Calculated properties

At the PBE+D3(BJ) level, ScSbSe3 (Pnma) shows an energy of formation of -0.96 eV per atom.
According to EAM (force field), Pt3PdFe3 (R3) (remark: without LO-TO splitting) has a top optical phonon of 233 cm⁻¹.
According to PBE, Ni4AgZn5 (P4/mmm) (ε_[110] = -0.75%, uniaxial) has a calculated band gap of 0.00 eV.
At the PBE level, TiMoCoAl (Pmmm) ((010)-plane biaxial strain: -3%) shows a lattice constant a of 3.109 Å, a lattice constant b of 4.212 Å, a lattice constant c of 4.155 Å, a density of 7.011 g/cm³, a mean distance to the nearest neighbour of 2.595 Å and a shortest distance from Co to its first shell of neighbours of 2.595 Å.
At the PET-MAD-S 1.6+D3(BJ) (machine-learned potential) level, Sc3InN4 (C2/m) (ordered C2/m structure with 46% unlike-atom pairs) shows an energy of formation of -1.72 eV per atom.
According to PBEsol, BaPd2PAs (P4mm) has a density of states within about 0.2 eV of the Fermi level of 0.385 states/eV per atom.
According to PBEsol, Y2GaAlO6 (P-6m2) has an elastic constant C13 of 147.7 GPa, an elastic constant C33 of 264.8 GPa, an elastic constant C44 of 115.8 GPa, a Poisson's ratio (Hill average) of 0.306, a longitudinal speed of sound in a polycrystal of 7.457 km/s and a transverse speed of sound in a polycrystal of 3.946 km/s.
At the WC level, LiBeAs (P4/nmm) (ε_[100] = -2%, uniaxial) shows a hole mass (harmonic mean over directions) of 0.278 m_e, an energy relative to the unstrained cell of 3.202 meV/atom and a uniaxial stress, positive in tension of -3.683 GPa.
According to PBE, LuIn2GaO6 (R3) (remark: doubtful) has a calculated smallest direct gap of 1.977 eV.
At the LDA level, PbHgTe2 (P3m1) shows a volume of 38.5 Å³ per atom.
According to r2SCAN, LuMn5 (P6/mmm) (lattice fixed to that of LuNi5) has a density of states within about 0.2 eV of the Fermi level of 1.252 states/eV per atom, a spin polarisation near the Fermi level of -9.24 % and a largest spin moment on one atom of 2.597 μB.
According to PET-OMAD-S (machine-learned potential), TaSi5C6 (R3) has a lowest optical phonon at the zone centre (negative if imaginary) of 143.4 cm⁻¹.
At the WC level, PtPdSnSi (Pmc21) shows a density of states within about 0.2 eV of the Fermi level of 0.244 states/eV per atom.
At the r2SCAN level, Zr5Al2C3 (R-3m) (ε_[11-20] = -1.5%, uniaxial) shows a lattice constant c of 51.96 Å, a density of 5.524 g/cm³, a mean distance to the nearest neighbour of 2.431 Å, a shortest distance from Zr to its first shell of neighbours of 2.245 Å, a longest distance from Zr to its first shell of neighbours of 2.393 Å and a mean transverse strain of 0.299 %.
According to PBE, In3GaP4 (P-43m) has a volume of 24.9 Å³ per atom.
According to LDA, BaSrTe2O6 (Pm) ((001)-plane biaxial strain: +2%) has a calculated smallest direct gap of 2.221 eV.